DFT results

Q: What does DFT (r2SCAN) give for the bound vacancy–argon pair in Rh (rhodium metal) (Fm-3m) (remark: not checked against measurements; the small cell strains the interstitial, raising its energy)?
A: The log₁₀ cv for 50% Ar trapping at 100 °C (cv in vacancies per host atom) is -97.6, the log₁₀ cv for 50% Ar trapping at 400 °C (cv in vacancies per host atom) is -54.4 and the log₁₀ cv for 50% Ar trapping at 800 °C (cv in vacancies per host atom) is -34.4.